Calculated properties

G0W0 from r2SCAN + r2SCAN relaxation energies predicts that Bi on the C site in B<sub>4</sub>C (Cm, #8) (at the 2a Wyckoff position with 6 B nearest neighbours, average distance 1.74 Å) (remark: spin-orbit coupling matters here, and is left out; the host's gap may be too narrow; not converged with the cell's size; not checked against measurements) has a (+1/−1) charge transition level above the VBM of 2.93 eV. HSE06 hybrid DFT predicts that a complex of La on the Hf site and Cu at an interstitial site in monoclinic HfO<sub>2</sub> (μ<sub>tot</sub>(q = +1) = 1 μB, μ<sub>tot</sub>(q = 0) = 0 μB) has a (+1/0) charge transition level above the VBM of 2.65 eV and a donor ionization energy (+1/0) of 3.07 eV. DD-r2SCAN predicts that Pt at an interstitial site in corundum (Al<sub>2</sub>O<sub>3</sub>) (μ<sub>tot</sub>(q = +1) = 1 μB, μ<sub>tot</sub>(q = 0) = 0 μB) has a (+1/0) charge transition level above the VBM of 5.09 eV and a donor ionization energy (+1/0) of 5.06 eV. DD-RSH-CAM gives B on the Se site in orthorhombic Sb<sub>2</sub>Se<sub>3</sub> (Wyckoff position 4c, coordinated by 5 Sb at an average distance of 3.00 Å) a (+3/+1) charge transition level above the VBM of 0.98 eV, a (+3/+1) charge transition level below the CBM of 0.40 eV, a (+1/−1) charge transition level above the VBM of 1.03 eV, a (+1/−1) charge transition level below the CBM of 0.34 eV, a (−1/−3) charge transition level above the VBM of 1.04 eV and a (−1/−3) charge transition level below the CBM of 0.33 eV. HSE06 hybrid DFT gives a complex of C on the N site and H at an interstitial site in β-Si<sub>3</sub>N<sub>4</sub> (P6<sub>3</sub>/m, #176) (on N bonded to 3 Si at 1.74 Å on average, magnetization 1 μB per cell at charge -1 and 0 μB per cell at charge -2, not the lowest-energy form at charge -1) (remark: one charge is never the lowest (negative U); the pair isn't bound at some charges) a (−1/−2) charge transition level above the VBM of 3.27 eV and a (−1/−2) charge transition level below the CBM of 2.49 eV. DD-RSH-CAM predicts that Ca on the Sc site in cubic Sc<sub>2</sub>O<sub>3</sub> (at the 8a Wyckoff position with 6 O nearest neighbours, average distance 2.12 Å) (remark: the host's gap may be too wide; this method missed its lab check) has a (+2/+1) charge transition level above the VBM of 1.25 eV, a (+2/+1) charge transition level below the CBM of 6.03 eV, a (+1/−1) charge transition level above the VBM of 1.77 eV and a (+1/−1) charge transition level below the CBM of 5.51 eV. G0W0 from r2SCAN + r2SCAN relaxation energies predicts that Be on the Ta site in LiNbO3-type LiTaO<sub>3</sub> (remark: the carriers may be the host's own; a charge may not be stable; the host's gap is unsure; the carriers probably lie mostly on the host's atoms; a doubtful quasiparticle; not converged with the cell's size; not checked against measurements) has a (+3/+2) charge transition level above the VBM of 0.31 eV. r2SCAN+rVV10 on r2SCAN geometries gives an additional Ag atom in organosilicate glass (SiCOH) with a 25% fraction of CH<sub>2</sub> bridging groups (averaged over the lowest-energy site in each cell) (remark: not checked against measurements; the glass is a bond-switching model) a (+1/0) charge transition level above the VBM of 3.18 eV and an acceptor ionization energy (0/−1) of 3.33 eV. DD-r2SCAN predicts that Ru at an interstitial site in 4H-SiC (total magnetization (μB): 1 for q = +1, 0 for q = 0, metastable minimum for q = 0) (remark: one charge is never the lowest (negative U)) has a (+1/0) charge transition level above the VBM of 2.80 eV and a donor ionization energy (+1/0) of 0.71 eV. r2SCAN with HSE06 band edges gives Ni at an interstitial site in trigonal YOF (remark: a lower state may be missing; less sure for a partly filled d or f shell; the host's gap may be too narrow) a (+2/+1) charge transition level above the VBM of 2.75 eV, a (+2/+1) charge transition level below the CBM of 3.88 eV, a (+1/0) charge transition level above the VBM of 4.48 eV, a donor ionization energy (+1/0) of 2.16 eV, a (0/−2) charge transition level above the VBM of 5.72 eV and a (0/−2) charge transition level below the CBM of 0.92 eV. G0W0 from r2SCAN + r2SCAN relaxation energies gives Au on the Mg site in normal spinel MgAl<sub>2</sub>O<sub>4</sub> (remark: spin-orbit coupling matters here, and is left out; less sure for a partly filled d or f shell; the host's gap may be too narrow; a doubtful quasiparticle; not converged with the cell's size; not checked against measurements) a (+2/+1) charge transition level above the VBM of 1.72 eV. HSE06 hybrid DFT gives Au on the Pb site in orthorhombic perovskite PbZrO<sub>3</sub> (Pbam, #55) (4h site, CN = 8 (O), d<sub>avg</sub> = 2.73 Å) (remark: spin-orbit coupling matters here, and is left out; less sure for a partly filled d or f shell; the host's gap is unsure) a (+3/+1) charge transition level above the VBM of 0.35 eV, a (+3/+1) charge transition level below the CBM of 3.58 eV, a (+1/−1) charge transition level above the VBM of 1.41 eV, a (+1/−1) charge transition level below the CBM of 2.52 eV, a (−1/−3) charge transition level above the VBM of 2.68 eV and a (−1/−3) charge transition level below the CBM of 1.25 eV. r2SCAN with HSE06 band edges gives Ag on the Ce site in cubic CeO<sub>2</sub> (remark: less sure for a partly filled d or f shell; r2SCAN misplaces the host's 4f levels; a charge may not be stable; the host's gap may be too narrow) a (−1/−2) charge transition level above the VBM of 1.91 eV, a (−1/−2) charge transition level below the CBM of 1.72 eV, a (−2/−3) charge transition level above the VBM of 1.98 eV and a (−2/−3) charge transition level below the CBM of 1.65 eV. HISS gives Mo on In's site next to a vacancy of In in bixbyite In2O3 (Ia-3) (on the In site with 6 O neighbours at a mean 2.18 Å and the In site with 6 O neighbours at a mean 2.19 Å, net spin 1 μB at charge +1 and 0 μB at charge 0) (remark: one charge is never the lowest (negative U); this method missed its lab check) a (+1/0) charge transition level above the VBM of 1.57 eV and a donor ionization energy (+1/0) of 1.98 eV. r2SCAN meta-GGA gives a complex of P on the Si site and a Si-site vacancy in ZrSiO<sub>4</sub> (I4<sub>1</sub>/amd, #141) (most stable configuration of each charge state) (remark: not checked against measurements) a (0/−3) charge transition level above the VBM of 1.71 eV, a dε(0/-3)/dP, referenced to the VBM of 14 meV/GPa and a d(E<sub>C</sub> − E<sub>T</sub>)/dp, 0/-3 level of 14 meV/GPa. HSE06 hybrid DFT predicts that K adatom on freestanding monolayer 1T-SnSe<sub>2</sub> (remark: a shallow level, mostly set by the cell's size; depends on the cell's size; such values missed their lab check) has a (+1/0) charge transition level above the VBM of 1.19 eV, a donor ionization energy (+1/0) of 0.34 eV and a charge-state transition energy E(+1/0) on the absolute vacuum scale of -5.39 eV.